NiSe2 (Pa-3), neutral Ni-on-Se antisite, 24-atom cell, Ni-rich by r2SCAN (remark: doubtful: it includes the strain energy of another functional's geometry) => E_f 0.9 eV
Ti₃CrN₄ (titanium chromium nitride) (P4/mmm), V_Cr (q = 0), pure-element reservoirs, 32-atom supercell by LDA (remark: doubtful: it includes the strain energy of another functional's geometry) => E_f 0.8 eV